DFT results

1. Pb2SrF6 (Immm): DFT-HSE06 computed minimum direct energy gap 6.247 eV